First-principles data

We ran PET-OMat-S (machine-learned potential) on hcp iridium in P63/mmc (remark: without LO-TO splitting) and found that its highest-frequency Γ mode without LO–TO splitting is 194 cm-1.